First-principles data

Pd2HfGa [Fm-3m] / MS2 / formation energy -0.75 eV per atom